Relaxed structures from a DFT study of these cases:
- an N dangling bond (backed by two Si and one Ga) with S in place of the N near the interface of Si3N4 on the polar faces of GaN
- an N dangling bond (backed by two Si and one Ga) near the interface of Si3N4 on the polar faces of GaN

They can include metastable forms and reference structures, such as a clean host or a free molecule. Learned potentials proposed many of the starting structures, and made any amorphous part.

A periodic cell (Ga75H20N145SSi50, charge +1, net moment 1 μB), relaxed in r2SCAN:
291
Lattice="11.4786 0 0 -0.4415 11.4701 0 -0.2932 -0.2245 23.9293" pbc="T T T"
H 7.237 10.301 0.02
N 10.159 1.232 0.447
N 0.03 6.629 0.547
N 9.18 4.402 0.688
N 6.991 1.967 0.79
N 3.839 2.717 0.839
N 0.759 3.567 0.841
N 6.13 4.982 0.762
N 2.168 8.857 0.816
N 10.537 9.635 0.771
N 4.301 11.094 0.782
N 1.684 0.44 0.878
N 3.053 5.775 0.903
N 8.3 7.354 0.923
N 5.263 8.079 0.882
N 7.415 10.404 1.008
Ga 8.733 2.499 1.253
Ga 10.127 7.84 1.343
Ga 9.229 10.97 1.312
Ga 6.531 0.275 1.446
Ga 0.384 1.691 1.366
Ga 5.695 3.173 1.408
Ga 10.944 4.876 1.421
Ga 4.77 6.266 1.411
Ga 1.766 7.042 1.367
Ga 0.836 10.169 1.375
Ga 3.39 0.907 1.459
Ga 2.574 4.065 1.471
Ga 7.846 5.56 1.458
Ga 3.918 9.339 1.484
Ga 6.997 8.615 1.553
N 0.356 1.74 3.334
N 8.796 2.502 3.265
N 10.967 4.829 3.337
N 1.695 7.086 3.342
N 10.107 7.844 3.302
N 0.817 10.121 3.344
N 9.221 10.935 3.289
N 6.533 0.196 3.396
N 3.475 0.948 3.4
N 5.653 3.259 3.364
N 2.571 4.002 3.406
N 7.873 5.546 3.375
N 4.812 6.313 3.374
N 3.91 9.361 3.4
N 7.001 8.609 3.455
Ga 1.683 0.448 3.981
Ga 10.088 1.233 3.986
Ga 7.012 1.995 3.955
Ga 3.905 2.733 4.029
Ga 0.801 3.509 3.997
Ga 9.209 4.265 3.978
Ga 6.103 5.026 4.018
Ga 3.025 5.805 3.986
Ga -0.053 6.598 4.01
Ga 8.351 7.331 4.006
Ga 5.228 8.081 4.049
Ga 2.126 8.86 4.012
Ga 10.53 9.643 3.965
Ga 7.456 10.424 3.998
Ga 4.345 11.153 4.049
N 1.693 0.452 5.946
N 10.096 1.221 5.947
N 7.007 1.986 5.921
N 0.813 3.507 5.947
N 9.217 4.271 5.926
N 3.024 5.8 5.944
N 8.345 7.335 5.943
N 10.535 9.64 5.923
N 7.454 10.408 5.948
N 3.904 2.739 5.977
N 6.115 5.028 5.958
N -0.059 6.574 5.952
N 5.224 8.087 5.979
N 2.135 8.867 5.956
N 4.341 11.153 5.989
Ga 6.558 0.207 6.582
Ga 3.449 0.96 6.617
Ga 0.387 1.727 6.608
Ga 8.762 2.491 6.573
Ga 5.676 3.239 6.592
Ga 2.579 4.019 6.599
Ga 10.98 4.782 6.586
Ga 7.887 5.546 6.559
Ga 4.786 6.294 6.598
Ga 1.715 7.081 6.59
Ga 10.105 7.865 6.58
Ga 7.005 8.613 6.556
Ga 3.897 9.365 6.605
Ga 0.819 10.146 6.601
Ga 9.219 10.905 6.591
N 6.543 0.195 8.539
N 8.756 2.496 8.521
N 5.672 3.23 8.546
N 10.994 4.779 8.538
N 7.884 5.555 8.497
N 4.791 6.279 8.545
N 1.723 7.082 8.532
N 10.114 7.88 8.525
N 6.996 8.606 8.495
N 3.899 9.35 8.545
N 3.45 0.962 8.574
N 0.405 1.723 8.577
N 2.583 4.013 8.558
N 0.838 10.144 8.567
N 9.221 10.9 8.554
Ga 10.096 1.238 9.146
Ga 9.207 4.292 9.131
Ga -0.048 6.587 9.132
Ga 8.338 7.345 9.108
Ga 5.238 8.073 9.133
Ga 7.428 10.381 9.131
Ga 7 1.969 9.185
Ga 3.902 2.744 9.211
Ga 0.838 3.508 9.233
Ga 6.134 5.011 9.155
Ga 3.017 5.794 9.197
Ga 2.142 8.852 9.218
Ga 10.57 9.649 9.221
Ga 4.323 11.135 9.169
Ga 1.712 0.434 9.275
N 8.35 7.367 11.025
N 10.083 1.254 11.079
N 9.202 4.324 11.059
N 6.149 4.979 11.111
N -0.05 6.619 11.053
N 5.248 8.036 11.072
N 7.412 10.37 11.085
N 4.286 11.087 11.109
N 7.003 1.946 11.162
N 3.903 2.75 11.176
N 0.835 3.522 11.234
N 3.011 5.792 11.15
N 2.154 8.825 11.18
N 10.595 9.697 11.226
N 1.726 0.42 11.272
Ga 9.17 10.948 11.613
Ga 6.494 0.138 11.715
Ga 8.784 2.542 11.714
Ga 10.963 4.858 11.655
Ga 7.88 5.617 11.718
Ga 4.804 6.244 11.701
Ga 10.1 7.881 11.714
Ga 7.002 8.576 11.69
Ga 3.939 9.274 11.749
Ga 3.504 0.955 11.85
Ga 0.354 1.708 11.843
Ga 5.68 3.211 11.768
Ga 1.679 7.045 11.815
Ga 2.606 4.042 11.908
Ga 0.933 10.093 12.006
H 0.193 1.551 13.379
N 6.041 -0.036 13.542
H 3.827 1.157 13.459
N 8.921 2.972 13.571
N 10.792 5.205 13.59
N 8.08 5.797 13.64
N 5.003 6.094 13.605
N 10.005 7.824 13.615
N 6.973 8.283 13.586
N 1.412 7.114 13.744
N 4.055 8.671 13.747
N 2.957 4.259 13.816
N 5.568 3.129 13.868
S 8.831 11.236 13.911
H -0.025 4.535 14.014
N 1.55 9.805 13.985
H 6.545 3.356 14.09
Si 9.149 4.595 14.09
H 4.264 9.611 14.12
Si 8.406 7.445 14.151
Si 5.495 7.607 14.198
Si -0.219 6.843 14.268
Si 4.578 4.64 14.37
Si 5.517 1.306 14.54
H 0.436 2.656 14.473
Si 2.385 8.334 14.493
Si 6.866 11.14 14.642
Si 8.791 1.794 14.792
N 0.534 3.408 15.162
N 7.212 1.35 15.269
Si 2.147 3.92 15.294
Si 0.89 10.591 15.293
N 1.49 0.812 15.509
N 9.198 4.331 15.758
N 10.703 10.607 15.782
N 4.616 0.449 15.911
N 3.336 2.748 15.861
N 5.698 7.623 15.912
N 8.476 7.887 15.86
N 6.514 10.15 15.948
N 10.074 1.85 15.977
N -0.384 6.805 16.022
N 4.713 4.82 16.097
Si 10.611 3.468 16.202
N 2.809 8.036 16.181
Si -0.138 0.775 16.318
Si 2.987 1.167 16.283
H 9.016 5.111 16.378
N 1.95 5.266 16.407
Si 7.031 8.581 16.455
Si 9.813 7.614 16.91
Si 4.381 7.914 16.907
N 1.351 10.065 16.946
Si 5.239 10.855 16.946
Si 4.538 3.334 16.993
H 6.403 2.032 17.058
Si 3.448 5.393 17.212
Si 0.495 5.767 17.166
Si -0.3 10.201 17.377
N 11.076 4.224 17.632
Si 2.531 9.152 17.641
N 4.257 9.552 17.566
N 5.685 2.341 17.72
H 6.816 6.045 17.843
N 2.583 1.361 17.934
N 10.348 8.91 17.986
N -0.12 0.327 18.059
N 9.401 6.45 18.094
N 4.067 6.69 18.112
N 6.85 0.111 18.181
N 3.491 3.994 18.199
N 7.096 8.758 18.165
H 1.998 0.636 18.323
N 0.614 6.742 18.607
H 8.732 2.144 18.707
Si 7.933 5.996 18.799
Si 2.663 2.729 18.949
Si 7.374 10.354 18.891
Si 10.064 3.886 19.072
Si 5.917 1.265 19.161
N 9.644 2.207 19.152
N 8.359 4.428 19.339
Si 10.361 0.684 19.449
Si 10.568 6.518 19.383
N 2.111 8.838 19.366
N 8.977 10.668 19.523
Si 6.505 8.12 19.731
Si 10.112 9.293 19.676
Si 4.281 6.273 19.838
N 4.976 -0.07 19.959
N 1.293 3.023 19.98
Si 1.609 7.259 19.965
N 3.809 2.299 20.128
N 10.931 4.982 20.093
N 5.429 4.896 20.169
N 2.571 5.85 20.287
N 7.5 6.854 20.259
N 9.901 7.765 20.343
N 4.897 7.917 20.285
N 6.638 9.749 20.327
N 6.401 2.472 20.368
Si 7.117 4.037 20.437
N 2.142 0.314 20.515
Si 1.128 4.651 20.625
N -0.026 9.881 20.636
Si 1.719 10.058 20.604
Si 3.774 0.738 20.8
Si 4.897 3.364 20.759
Si 4.783 9.73 20.814
Si 1.128 1.588 21.065
H -0.383 10.698 21.149
N 10.989 0.927 21.159
Si 8.691 7.366 21.485
H 0.175 8.229 21.542
N 0.71 7.361 21.581
N 3.139 9.873 21.693
Si 7.262 10.093 21.924
N 8.361 0.284 22.156
N 7.363 4.298 22.176
N 0.781 4.825 22.337
N 8.203 8.742 22.332
N 4.514 3.639 22.417
N 9.545 6.019 22.374
N 5.532 10.145 22.414
H 7.561 0.821 22.513
N 4.079 0.938 22.477
Si 9.8 1.256 22.509
N 10.121 3.032 22.526
N 1.672 2.288 22.552
H 5.495 6.12 22.564
Si -0.166 6.232 22.656
Si 8.967 4.391 22.842
Si 5.79 4.722 22.941
Si 3.431 2.404 23.047
Si 0.375 3.346 23.048
Si 4.055 10.827 22.963
H 1.934 8.625 23.723
H 10.162 9.391 23.679
H 7.951 7.285 23.841
H 5.012 7.911 23.791

A periodic cell (Ga75H20N145SSi50, charge +2), relaxed in r2SCAN:
291
Lattice="11.4786 0 0 -0.4415 11.4701 0 -0.2932 -0.2245 23.9293" pbc="T T T"
H 7.238 10.299 0.021
N 10.159 1.23 0.447
N 0.029 6.629 0.546
N 9.18 4.401 0.687
N 6.99 1.965 0.793
N 3.84 2.716 0.839
N 0.758 3.566 0.842
N 6.129 4.98 0.76
N 2.168 8.857 0.817
N 10.537 9.636 0.771
N 4.3 11.094 0.784
N 1.684 0.443 0.885
N 3.051 5.774 0.902
N 8.3 7.353 0.923
N 5.263 8.079 0.881
N 7.415 10.403 1.008
Ga 8.734 2.499 1.258
Ga 10.126 7.842 1.347
Ga 9.229 10.968 1.317
Ga 0.381 1.693 1.373
Ga 5.694 3.174 1.412
Ga 10.942 4.876 1.425
Ga 4.77 6.267 1.412
Ga 1.766 7.043 1.371
Ga 0.835 10.167 1.378
Ga 6.532 0.272 1.451
Ga 3.394 0.908 1.465
Ga 2.574 4.064 1.474
Ga 7.845 5.56 1.46
Ga 3.918 9.337 1.487
Ga 6.997 8.614 1.556
N 0.356 1.74 3.336
N 8.796 2.502 3.265
N 10.967 4.83 3.337
N 1.695 7.086 3.343
N 10.108 7.845 3.303
N 0.818 10.124 3.345
N 9.222 10.935 3.29
N 6.533 0.196 3.397
N 3.474 0.949 3.403
N 5.654 3.259 3.365
N 2.571 4.003 3.406
N 7.873 5.546 3.374
N 4.811 6.312 3.373
N 3.91 9.362 3.401
N 7.001 8.609 3.456
Ga 1.683 0.449 3.987
Ga 10.088 1.233 3.989
Ga 7.013 1.995 3.959
Ga 3.905 2.734 4.031
Ga 0.801 3.511 4
Ga 9.209 4.266 3.98
Ga 6.104 5.027 4.019
Ga 3.025 5.806 3.99
Ga -0.053 6.599 4.012
Ga 8.351 7.331 4.008
Ga 2.127 8.861 4.014
Ga 10.53 9.644 3.967
Ga 7.456 10.424 4
Ga 5.228 8.082 4.05
Ga 4.346 11.153 4.052
N 1.694 0.454 5.949
N 10.097 1.222 5.948
N 7.008 1.987 5.923
N 0.815 3.508 5.949
N 9.218 4.272 5.926
N 3.025 5.801 5.946
N 8.346 7.336 5.944
N 10.536 9.642 5.924
N 7.455 10.41 5.949
N 3.905 2.741 5.977
N 6.116 5.029 5.958
N -0.058 6.575 5.953
N 5.225 8.089 5.979
N 2.135 8.869 5.957
N 4.342 11.156 5.991
Ga 6.56 0.209 6.582
Ga 3.45 0.962 6.618
Ga 0.388 1.728 6.61
Ga 8.763 2.493 6.574
Ga 5.678 3.241 6.593
Ga 2.58 4.021 6.6
Ga 10.981 4.784 6.586
Ga 7.888 5.548 6.559
Ga 4.787 6.296 6.598
Ga 1.715 7.082 6.59
Ga 10.106 7.867 6.58
Ga 7.006 8.614 6.555
Ga 3.898 9.366 6.605
Ga 0.819 10.147 6.603
Ga 9.22 10.906 6.592
N 6.545 0.197 8.54
N 8.758 2.498 8.523
N 5.673 3.232 8.547
N 10.996 4.78 8.539
N 7.886 5.557 8.497
N 4.793 6.282 8.546
N 1.724 7.084 8.533
N 10.115 7.882 8.525
N 6.998 8.608 8.494
N 3.901 9.352 8.546
N 3.451 0.965 8.576
N 0.407 1.726 8.58
N 2.584 4.016 8.559
N 0.84 10.147 8.569
N 9.223 10.903 8.555
Ga 10.098 1.241 9.146
Ga 9.209 4.294 9.13
Ga -0.047 6.589 9.13
Ga 8.34 7.347 9.106
Ga 5.24 8.076 9.131
Ga 7.43 10.382 9.127
Ga 7.002 1.971 9.184
Ga 3.904 2.748 9.21
Ga 0.839 3.51 9.233
Ga 6.136 5.014 9.152
Ga 3.02 5.797 9.195
Ga 2.144 8.855 9.215
Ga 10.571 9.651 9.218
Ga 4.325 11.138 9.165
Ga 1.714 0.438 9.273
N 8.352 7.37 11.026
N 10.087 1.257 11.082
N 9.204 4.326 11.06
N 6.152 4.982 11.109
N -0.048 6.621 11.053
N 5.251 8.039 11.072
N 7.416 10.371 11.084
N 4.288 11.09 11.108
N 7.005 1.947 11.162
N 3.905 2.755 11.18
N 0.838 3.525 11.237
N 3.014 5.796 11.15
N 2.156 8.828 11.18
N 10.598 9.699 11.227
N 1.731 0.426 11.278
Ga 9.173 10.95 11.608
Ga 6.499 0.138 11.71
Ga 8.786 2.544 11.713
Ga 10.965 4.86 11.65
Ga 7.883 5.62 11.71
Ga 4.808 6.247 11.696
Ga 10.101 7.884 11.708
Ga 7.005 8.58 11.687
Ga 3.941 9.276 11.741
Ga 3.511 0.96 11.838
Ga 0.356 1.712 11.845
Ga 5.686 3.216 11.765
Ga 1.681 7.047 11.808
Ga 2.607 4.048 11.907
Ga 0.933 10.096 11.995
H 0.199 1.551 13.384
N 6.041 -0.05 13.536
H 3.877 1.175 13.47
N 8.919 2.975 13.572
N 10.794 5.207 13.59
N 8.084 5.802 13.637
N 5.013 6.093 13.604
N 10.003 7.82 13.615
N 6.973 8.288 13.588
N 1.413 7.117 13.743
N 4.055 8.67 13.748
N 2.958 4.273 13.819
N 5.569 3.133 13.864
S 8.829 11.238 13.911
H -0.023 4.536 14.01
N 1.547 9.803 13.985
H 6.545 3.353 14.093
Si 9.151 4.596 14.088
H 4.267 9.613 14.114
Si 8.403 7.45 14.151
Si 5.495 7.61 14.196
Si -0.217 6.841 14.268
Si 4.583 4.638 14.366
Si 5.492 1.3 14.512
H 0.433 2.658 14.472
Si 2.387 8.336 14.485
Si 6.863 11.143 14.639
Si 8.78 1.795 14.79
N 0.534 3.407 15.165
N 7.2 1.35 15.261
Si 2.148 3.92 15.29
Si 0.882 10.586 15.292
N 1.483 0.807 15.514
N 9.199 4.338 15.759
N 10.695 10.605 15.782
N 4.61 0.443 15.909
N 3.331 2.743 15.857
N 5.699 7.621 15.912
N 8.476 7.888 15.861
N 6.511 10.15 15.947
N 10.065 1.852 15.979
N -0.381 6.807 16.024
N 4.714 4.815 16.097
Si 10.608 3.468 16.201
N 2.811 8.033 16.181
Si -0.15 0.775 16.316
Si 2.985 1.163 16.279
H 9.016 5.119 16.377
N 1.952 5.265 16.412
Si 7.03 8.582 16.453
Si 9.814 7.614 16.91
Si 4.384 7.906 16.908
N 1.344 10.059 16.945
Si 5.239 10.86 16.939
Si 4.532 3.329 16.986
H 6.396 2.023 17.055
Si 3.453 5.389 17.215
Si 0.492 5.764 17.167
Si -0.306 10.201 17.377
N 11.073 4.223 17.634
Si 2.524 9.149 17.643
N 4.247 9.552 17.555
N 5.669 2.321 17.714
H 6.817 6.042 17.842
N 2.57 1.359 17.93
N 10.347 8.907 17.989
N -0.122 0.326 18.06
N 9.404 6.453 18.099
N 4.067 6.689 18.114
N 6.842 0.106 18.181
N 3.492 3.992 18.2
N 7.091 8.757 18.165
H 1.941 0.656 18.296
N 0.615 6.739 18.612
H 8.729 2.144 18.714
Si 7.935 5.993 18.798
Si 2.664 2.725 18.949
Si 7.37 10.353 18.892
Si 10.064 3.882 19.071
Si 5.905 1.257 19.162
N 9.643 2.206 19.154
N 8.364 4.429 19.342
Si 10.569 6.519 19.387
N 2.11 8.834 19.365
Si 10.359 0.683 19.452
N 8.974 10.668 19.522
Si 6.506 8.121 19.731
Si 10.107 9.297 19.675
Si 4.285 6.27 19.839
N 4.974 -0.083 19.96
N 1.301 3.021 19.986
Si 1.612 7.256 19.968
N 3.824 2.286 20.111
N 10.942 4.981 20.09
N 5.434 4.894 20.164
N 2.574 5.848 20.29
N 7.505 6.857 20.258
N 9.896 7.766 20.346
N 4.898 7.913 20.285
N 6.639 9.748 20.329
N 6.404 2.471 20.356
Si 7.122 4.034 20.439
N 2.141 0.311 20.513
Si 1.139 4.648 20.631
N -0.029 9.878 20.635
Si 1.717 10.056 20.606
Si 3.774 0.731 20.8
Si 4.897 3.362 20.754
Si 4.782 9.724 20.82
Si 1.126 1.583 21.068
N 10.989 0.921 21.161
H -0.387 10.691 21.154
Si 8.688 7.362 21.495
H 0.174 8.231 21.543
N 0.7 7.356 21.573
N 3.136 9.867 21.694
Si 7.26 10.093 21.928
N 8.359 0.284 22.156
N 7.363 4.293 22.175
N 0.78 4.822 22.337
N 8.201 8.741 22.334
N 4.513 3.633 22.41
N 9.547 6.013 22.369
N 5.53 10.142 22.414
H 7.56 0.819 22.521
N 4.079 0.935 22.475
Si 9.799 1.253 22.515
N 10.122 3.029 22.522
N 1.671 2.283 22.555
H 5.493 6.115 22.557
Si -0.167 6.229 22.663
Si 8.966 4.385 22.845
Si 5.787 4.719 22.942
Si 4.053 10.825 22.968
Si 3.432 2.401 23.05
Si 0.373 3.342 23.051
H 1.936 8.625 23.724
H 10.165 9.392 23.68
H 7.947 7.284 23.843
H 5.012 7.911 23.791

A periodic cell (Ga75H20N145SSi50, charge +2), relaxed in r2SCAN:
291
Lattice="11.4786 0 0 -0.4415 11.4701 0 -0.2932 -0.2245 23.9293" pbc="T T T"
H 7.245 10.292 0.021
N 10.159 1.231 0.446
N 0.029 6.63 0.545
N 9.179 4.402 0.687
N 6.99 1.966 0.793
N 3.838 2.717 0.841
N 0.757 3.568 0.841
N 6.129 4.981 0.762
N 2.169 8.857 0.816
N 10.538 9.636 0.771
N 4.3 11.095 0.784
N 1.684 0.443 0.884
N 3.052 5.775 0.903
N 8.3 7.353 0.924
N 5.263 8.079 0.883
N 7.417 10.402 1.008
Ga 8.735 2.5 1.258
Ga 10.127 7.842 1.347
Ga 9.23 10.968 1.317
Ga 6.532 0.271 1.448
Ga 0.382 1.694 1.371
Ga 5.693 3.174 1.413
Ga 10.942 4.877 1.424
Ga 4.769 6.268 1.415
Ga 1.766 7.043 1.37
Ga 0.836 10.167 1.378
Ga 3.394 0.908 1.465
Ga 2.573 4.066 1.476
Ga 7.845 5.56 1.462
Ga 3.919 9.337 1.487
Ga 6.998 8.614 1.557
N 0.359 1.739 3.335
N 8.797 2.501 3.264
N 10.968 4.829 3.337
N 1.696 7.086 3.343
N 10.109 7.843 3.303
N 0.82 10.123 3.345
N 9.224 10.934 3.29
N 6.535 0.196 3.396
N 3.476 0.947 3.403
N 5.656 3.257 3.366
N 2.572 4.002 3.408
N 7.875 5.545 3.376
N 4.813 6.312 3.375
N 3.912 9.361 3.401
N 7.003 8.607 3.457
Ga 1.685 0.448 3.987
Ga 10.09 1.232 3.988
Ga 7.015 1.993 3.96
Ga 3.907 2.732 4.032
Ga 0.802 3.509 4
Ga 9.211 4.264 3.981
Ga 6.105 5.026 4.02
Ga 3.027 5.805 3.99
Ga -0.051 6.597 4.012
Ga 8.353 7.33 4.009
Ga 2.129 8.86 4.014
Ga 10.533 9.642 3.967
Ga 7.458 10.422 3.999
Ga 5.23 8.082 4.052
Ga 4.348 11.152 4.051
N 10.101 1.219 5.947
N 7.012 1.985 5.925
N 9.221 4.269 5.927
N 3.028 5.799 5.946
N 8.35 7.333 5.944
N 10.54 9.638 5.923
N 7.458 10.407 5.948
N 1.698 0.452 5.951
N 3.907 2.737 5.979
N 0.817 3.505 5.95
N 6.119 5.028 5.958
N -0.055 6.572 5.953
N 5.228 8.087 5.981
N 2.14 8.867 5.958
N 4.346 11.153 5.991
Ga 6.563 0.205 6.582
Ga 3.454 0.957 6.621
Ga 0.39 1.724 6.611
Ga 8.769 2.489 6.576
Ga 5.68 3.24 6.592
Ga 2.583 4.018 6.599
Ga 10.983 4.781 6.587
Ga 7.892 5.545 6.56
Ga 4.79 6.294 6.598
Ga 1.718 7.08 6.59
Ga 10.11 7.864 6.581
Ga 7.01 8.611 6.556
Ga 3.902 9.365 6.608
Ga 0.823 10.145 6.603
Ga 9.224 10.903 6.589
N 6.55 0.193 8.539
N 8.767 2.491 8.526
N 5.676 3.232 8.546
N 10.999 4.776 8.542
N 7.891 5.552 8.499
N 4.796 6.28 8.544
N 1.727 7.081 8.533
N 10.12 7.878 8.526
N 7.004 8.604 8.494
N 9.228 10.896 8.548
N 3.46 0.958 8.582
N 0.411 1.719 8.582
N 2.587 4.012 8.559
N 3.906 9.353 8.55
N 0.844 10.144 8.569
Ga 9.212 4.287 9.134
Ga -0.043 6.585 9.13
Ga 8.344 7.343 9.106
Ga 5.246 8.073 9.13
Ga 7.439 10.38 9.128
Ga 10.102 1.225 9.153
Ga 7.006 1.969 9.177
Ga 3.907 2.745 9.207
Ga 0.842 3.504 9.23
Ga 6.139 5.013 9.151
Ga 3.023 5.794 9.193
Ga 2.148 8.851 9.213
Ga 10.574 9.649 9.219
Ga 4.336 11.134 9.177
Ga 1.719 0.433 9.274
N 8.357 7.365 11.026
N 10.096 1.23 11.088
N 7.005 1.95 11.146
N 9.205 4.315 11.07
N 6.153 4.984 11.11
N 3.018 5.793 11.146
N -0.043 6.611 11.058
N 5.255 8.037 11.069
N 7.419 10.369 11.077
N 4.306 11.087 11.132
N 3.906 2.751 11.179
N 0.84 3.518 11.234
N 2.162 8.822 11.178
N 10.606 9.69 11.218
N 1.742 0.421 11.281
Ga 10.971 4.849 11.637
Ga 6.522 0.144 11.717
Ga 8.789 2.508 11.709
Ga 7.882 5.619 11.708
Ga 4.809 6.25 11.695
Ga 10.107 7.881 11.703
Ga 7.009 8.582 11.686
Ga 3.947 9.27 11.74
Ga 9.172 10.923 11.661
Ga 3.522 0.958 11.835
Ga 0.359 1.703 11.845
Ga 5.687 3.216 11.753
Ga 1.687 7.042 11.808
Ga 2.609 4.047 11.903
Ga 0.935 10.089 11.985
H 0.239 1.566 13.389
H 3.923 1.177 13.479
N 8.906 2.974 13.535
N 6.165 0.069 13.565
N 10.803 5.2 13.614
N 5.004 6.109 13.604
N 10.012 7.814 13.607
N 6.977 8.267 13.573
N 8.093 5.805 13.658
N 1.417 7.119 13.745
N 4.066 8.687 13.745
N 2.944 4.286 13.807
N 5.557 3.165 13.85
S 8.908 11.13 13.92
H -0.006 4.527 14.014
Si 9.169 4.595 14.012
N 1.559 9.804 13.978
H 6.532 3.408 14.05
Si 8.41 7.466 14.149
H 4.271 9.621 14.134
Si 5.504 7.621 14.19
Si -0.21 6.851 14.268
Si 4.563 4.657 14.355
Si 5.487 1.35 14.522
H 0.438 2.643 14.468
Si 2.398 8.336 14.483
Si 6.988 11.279 14.684
Si 8.671 2.258 15.072
N 0.544 3.396 15.159
Si 2.16 3.926 15.279
Si 0.894 10.575 15.285
N 7.206 1.464 15.356
N 1.476 0.796 15.522
N 9.08 4.051 15.695
N 3.333 2.74 15.845
N 10.702 10.579 15.779
N 4.615 0.455 15.903
N 5.711 7.659 15.904
N 8.478 7.908 15.855
N 6.55 10.214 15.934
N 10.082 1.834 16.027
N -0.406 6.791 16.017
N 4.698 4.822 16.091
Si 10.678 3.42 16.23
N 2.82 8.032 16.177
Si -0.156 0.744 16.318
Si 2.986 1.166 16.282
H 8.624 4.646 16.38
N 1.94 5.266 16.405
Si 7.04 8.631 16.435
Si 9.796 7.603 16.91
Si 4.395 7.918 16.903
N 1.348 10.053 16.938
Si 5.25 10.876 16.929
Si 4.514 3.335 16.989
H 6.365 2.019 17.06
Si 3.441 5.4 17.212
Si 0.49 5.782 17.161
Si -0.298 10.18 17.387
N 4.257 9.566 17.543
N 11.041 4.259 17.618
Si 2.536 9.15 17.639
N 5.653 2.337 17.725
H 6.814 6.043 17.837
N 2.564 1.364 17.929
N 10.34 8.897 17.99
N -0.119 0.307 18.058
N 9.394 6.447 18.099
N 4.07 6.697 18.108
N 6.841 0.126 18.186
N 3.475 4.002 18.198
N 7.088 8.777 18.154
H 1.948 0.656 18.304
N 0.61 6.747 18.604
H 8.697 2.145 18.812
Si 7.927 6.001 18.801
Si 7.365 10.366 18.891
Si 2.657 2.732 18.95
N 9.654 2.21 19.146
Si 10.052 3.891 19.081
Si 5.896 1.266 19.165
N 8.347 4.425 19.332
Si 10.565 6.524 19.384
N 2.112 8.841 19.36
Si 10.363 0.679 19.452
N 8.971 10.672 19.521
Si 6.501 8.131 19.721
Si 10.1 9.296 19.677
Si 4.281 6.277 19.837
N 4.965 -0.075 19.959
N 1.286 3.024 19.978
Si 1.608 7.262 19.963
N 3.809 2.295 20.119
N 10.931 4.985 20.087
N 5.426 4.898 20.166
N 2.57 5.854 20.284
N 7.495 6.863 20.254
N 9.891 7.767 20.346
N 4.894 7.922 20.279
N 6.634 9.755 20.326
N 6.394 2.476 20.363
Si 7.107 4.042 20.442
N 2.135 0.315 20.513
Si 1.128 4.653 20.627
N -0.031 9.879 20.628
Si 1.716 10.059 20.603
Si 3.766 0.736 20.802
Si 4.887 3.367 20.759
Si 4.777 9.73 20.817
Si 1.122 1.587 21.068
H -0.388 10.692 21.149
N 10.986 0.921 21.161
Si 8.682 7.365 21.493
H 0.169 8.232 21.538
N 0.697 7.359 21.569
N 3.132 9.872 21.692
Si 7.255 10.097 21.926
N 8.355 0.288 22.154
N 7.359 4.3 22.175
N 0.776 4.826 22.334
N 8.196 8.746 22.331
N 4.507 3.64 22.414
N 9.541 6.018 22.37
N 5.526 10.147 22.412
H 7.557 0.823 22.521
N 4.074 0.938 22.476
Si 9.797 1.255 22.516
N 10.118 3.031 22.522
N 1.669 2.289 22.552
H 5.489 6.119 22.561
Si -0.171 6.233 22.661
Si 8.963 4.389 22.845
Si 5.784 4.723 22.946
Si 0.371 3.346 23.05
Si 4.05 10.827 22.967
Si 3.428 2.404 23.052
H 1.936 8.626 23.724
H 10.166 9.393 23.68
H 7.948 7.282 23.843
H 5.013 7.909 23.792
